beta-SnSe (Cmcm): theory against experiment

Formation energy: calculated: vdW-DF-cx -0.447 eV/atom; vdW-DF3-opt2 -0.457 eV/atom; optB86b-vdW -0.459 eV/atom; r²SCAN -0.43 eV/atom; rev-vdW-DF2 -0.468 eV/atom; rVV10 -0.46 eV/atom; r2SCAN+rVV10 -0.459 eV/atom; LDA -0.429 eV/atom | lab: -94.5 kJ/mol, or -0.49 eV/atom (formation enthalpy, β, 298 K)